DFT results

| crystal | space group | case | method | result |
|---|---|---|---|---|
| Na2SiS3 | Cmc2_1, No. 36 | - | perturbation theory (r²SCAN) | electronic contribution to the dielectric constant as entered in AMSET 3.5 |
| chalcopyrite LiGaTe2 | I-42d, No. 122 | - | r²SCAN | lattice thermal conductivity along the a axis at 300 K from the Boltzmann transport equation with r2SCAN 5.77 W/(m K); lattice thermal conductivity along the b axis at 300 K (BTE, r2SCAN) 5.77 W/(m K); c-axis lattice thermal conductivity at 300 K from the Boltzmann transport equation with r2SCAN 8.14 W/(m K); phonon mean-free-path at a normalised accumulated thermal conductivity of 0.5 at 300 K (Peierls–Boltzmann equation, r²SCAN) 130.6 nm; average lattice thermal conductivity κ_L at 300 K without isotope scattering (Boltzmann transport equation, r2SCAN) 6.77 W/(m K); Γ_4ph/Γ_total of heat-carrying phonons at 300 K (r2SCAN, BTE) 19.0 % |
| MgCdSe2 | I-42d | temperature: 300 | Boltzmann equation in r²SCAN+rVV10 | isotropically averaged lattice contribution to the thermal conductivity at 300 K (vdW-corrected r2SCAN) 5.19 W/(m K); smallest principal value of the lattice thermal conductivity tensor at 300 K from the Boltzmann transport equation with r²SCAN 5.12 W/(m K); anisotropy factor κ_lat(max)/κ_lat(min) at T = 300 K from the BTE with the r2SCAN meta-GGA 1.02; r2SCAN Boltzmann-equation mean phonon linewidth relative to frequency at 300 K 1.20 %; coherence fraction κ_C/(κ_P + κ_C) at 300 K from r2SCAN BTE calculations 2.07 % |
| Nb2CdC | P6_3/mmc, No. 194 | - | r²SCAN | compression modulus 158 GPa |
| TmGaO3 | P63cm | - | r²SCAN | shear modulus G 87 GPa; modulus of elasticity 227 GPa |
| hexagonal DyInO3 | - | - | HSE06 | crystallographic density D_x 7.75 g/cm^3; formation energy ΔE_cp relative to the most competing phases -1 meV/atom |
| SrGeTeO6 | P312, No. 149 | - | HSE06 | calculated min. direct gap 5.32 eV; calculated E_g (with SOC) 5.14 eV |
| ErCoC | P4_2/mmc, No. 131 | - | PBEsol | volume 14 Å³/atom |
| Ti4Ir3 | P-1 | (1-11) surface | r²SCAN | workfunction 3.7 eV |
| Y6WO12 | R-3 | - | perturbation theory (r²SCAN) | electronic contribution to the dielectric constant as entered in AMSET 4.2 |
| Ca2SnO4 | Pbam, No. 55 | - | PBE0, of the electrons alone, at long wavelengths | refractive index anisotropy (Δn) 0.056; index of refraction (n) 1.862 |
| Sc5O5N | C2/m, No. 12 | - | r²SCAN | E_f -3.3 eV atom⁻¹ |